Computed values

With hybrid DFT (HSE06), we obtain for Ge_Zr–Sc_Zr in monoclinic ZrO2 (P21/c) (charge 0, spin 1/2, about C1 symmetry, nucleus: Zr with 7 O at 2.08 to 2.22 Å, 3.17 Å from the atom with the most spin) (remark: a lower, rearranged state exists; the isotropic part is numerically unsure by about 3 MHz; the isotropic part lacks core polarization) an isotropic component of the ⁹¹Zr hyperfine tensor of 5.45 MHz.
With r²SCAN on r²SCAN+rVV10 geometries, we obtain for an Al atom (bonded to 3 N, and to 3 Rh of the surface) of intact adsorbed Al(NMe2)3 on bare Rh(111) surface (surface coverage 1.01 nm⁻²) a Bader atomic charge q(Al) in the electronic ground state of 2.34 e, a net Bader charge of the core-ionized aluminum atom, core-hole charge included of 2.16 e and a Bader electrons gained by the adsorbate upon core-hole creation (overestimates the charge transfer) of 1.08.
With DFT (PBEsol), we obtain for the band of the antisymmetric C-H stretch of CH3 bonded to C (2 modes per cell) at the reacting site after the step O-SiMe3* + ZnEt2 → O-ZnEt* + SiMe3Et (earlier: SiMe3(NMe2) binds at O-H and loses NMe2 as HNMe2) on α-cristobalite SiO2(101) surface with 4.9 single silanol groups per nm² (computational cell 1.6 nm² in area) (remark: such values missed their lab check in r2SCAN+rVV10; the product may have lower forms) an intensity-weighted average harmonic wavenumber of 3012 cm⁻¹.
With DFT (r2SCAN), we obtain for Y_Hf–Cu_i in monoclinic HfO2 (defect charge of 0) (remark: such values missed their lab check) a defect-induced change in the 1s binding energy of one oxygen atom 3.2 Å from the center of the defect (initial-state model, relative to the perfect crystal) of 0.62 eV, an initial-state ΔEB(O 1s), defective minus perfect crystal, for a single atom 3.3 Å from the defect centre (lower signed value of 2 site types there) of -0.18 eV, an O 1s BE(defective) − BE(pristine), initial state only, single atom, higher-valued of 2 kinds of site at 3.3 Å from the defect centre of 0.10 eV, an initial-state ΔEB(O 1s), defective minus perfect crystal, for a single atom 3.7 Å from the defect centre (lower signed value of 2 site types there) of -0.23 eV and an O 1s BE(defective) − BE(pristine), initial state only, single atom, higher-valued of 2 kinds of site at 3.7 Å from the defect centre of 0.05 eV.
With DFT (r2SCAN), we obtain for an In atom (bonded to 6 O; 3.94 Å from the defect) at an O vacancy with one H 3.6 Å away (charge -1; as H on metal; the missing O was bonded to 1 In and 2 Ga; the metals nearest to the vacant site are In at 1.5 Å, Ga at 1.7 Å, In at 2.5 Å, Ga at 3.0 Å and Ga at 3.3 Å) in amorphous In-Ga oxide (In:Ga = 1:2) (remark: not checked against measurements; a learned potential made the glass; metals trap two of the electrons, and in HSE06 such forms are almost never as stable as charge +1; without the cell's charged background, about 0.2 eV higher per unit of positive charge; with the core hole its sign may differ) an initial-state contribution to the In 1s binding energy shift from the average over In atoms in the defect-free film of -0.13 eV and an initial-state contribution to the In 1s binding energy shift, referenced to the same atom with no defect present of -0.06 eV.
With DFT (r2SCAN), we obtain for zincblende GaN with 8.33% Fe cation substitution (zero stress, one Ga44Fe4N48 special quasirandom structure (SQS)) (remark: not checked against measurements; an electronic state is unsure) a relative energy with respect to the wurtzite phase of 15.4 meV per formula unit.
With hybrid DFT (HSE06), we obtain for Tc_C in diamond (C) (charge +1, spin 1, about Td symmetry, nucleus: C with 3 C at 1.51 Å and 1 Tc at 1.84 Å, 1.84 Å from the atom with the most spin, mean of 4 alike) a principal ¹³C hyperfine coupling constant of smallest magnitude of -14.1 MHz, a middle principal component of the carbon-13 HFC tensor (ordered by magnitude) of -14.1 MHz, a ¹³C hyperfine tensor eigenvalue with the largest absolute value of -14.7 MHz and a core spin-polarisation contribution to the ¹³C Fermi contact term of 2.56 MHz.
Calculations on interstitial Ag in α-GeSe (Pnma) (with the pure elements as reservoirs) with r²SCAN+rVV10 with HSE06 band edges (remark: a lower state may be missing; not checked against measurements) yield a formation energy (EF = Eg/2) of 1.22 eV and a most stable charge state with the Fermi level at midgap of 1 e.